DFT results

TaWSe2Te2 [P3m1, trigonal], V_Ta^× center (next to 3 Se and 3 Te), 36-atom cell, from the pure elements; r2SCAN (remark: doubtful: it includes the strain energy of another functional's geometry); defect formation enthalpy ΔHf: 2.92 eV
CaMgZn2Al2 [P-3m1, trigonal], V_Zn^× center, 36-atom cell, from the pure elements; HSE06 (remark: doubtful: it includes the strain energy of another functional's geometry); defect formation enthalpy ΔHf: 1.13 eV
InCu3Ga4O8 [Pmm2, orthorhombic], V_Cu^× center (site 1 of 3), 32-atom cell, from the pure elements; PBEsol; defect formation enthalpy ΔHf: 1.03 eV
Au3Ag7Zn [P3], neutral Au interstitial, 33-atom cell, from the pure elements; r2SCAN; defect formation enthalpy ΔHf: -0.65 eV
Cu2SnCl6, V_Cu^× center in a sheet, 36-atom cell, from the pure elements; vdW-DF2 (remark: doubtful: it includes the strain energy of another functional's geometry); defect formation enthalpy ΔHf: 0.74 eV
ScRh3C [Pm-3m], neutral O interstitial, 35-atom cell, from the pure elements; r²SCAN+D3(BJ)-ATM; defect formation enthalpy ΔHf: -1.41 eV
Bi2Sb2S3Te3 [C2/m, monoclinic], V_Te^× center (6-fold site), 30-atom cell, from the pure elements; r2SCAN (remark: doubtful: it includes the strain energy of another functional's geometry); defect formation enthalpy ΔHf: 1.51 eV
Ga5Al3As8 [P1, triclinic], As_Ga^× center (site 1 of 5), 32-atom cell, from the pure elements; PBEsol; defect formation enthalpy ΔHf: 1.81 eV
ZnGa3Al12 [P4/mmm], neutral Ga vacancy (site 2 of 2), 32-atom cell, from the pure elements; LDA (remark: doubtful: it includes the strain energy of another functional's geometry); defect formation enthalpy ΔHf: 0.45 eV
Sc2SbTe [R-3m, rhombohedral], Te_Sc^× center, 28-atom cell, from the pure elements; r2SCAN; defect formation enthalpy ΔHf: 3.25 eV
Gd6BiO12 [R-3, rhombohedral], O_i^× center, 38-atom cell, from the pure elements; r2SCAN; defect formation enthalpy ΔHf: 0.80 eV
Hf3Co [Cmcm], neutral Co vacancy, 24-atom cell, Co-rich; r²SCAN+rVV10; defect formation enthalpy ΔHf: 1.42 eV
Ta2CuAl5 [P4/mmm, tetragonal], V_Cu^× center, 32-atom cell, from the pure elements; r²SCAN+SOC; defect formation enthalpy ΔHf: 1.61 eV
Fe9O10 [P-1, triclinic], V_O^× center (site 4 of 5), 38-atom cell, Fe-rich; HSE06 (remark: not the ground state; doubtful: it includes the strain energy of another functional's geometry); defect formation enthalpy ΔHf: 0.63 eV
Ni4Ga3Ge [R3, rhombohedral], Ge_Ni^× center (next to 6 Ga, 1 Ge and 6 Ni), 32-atom cell, from the pure elements; r2SCAN; defect formation enthalpy ΔHf: 3.06 eV
TaNb2P3 [Cm, monoclinic], P_i^× center, 48-atom cell, from the pure elements; r2SCAN; defect formation enthalpy ΔHf: 3.37 eV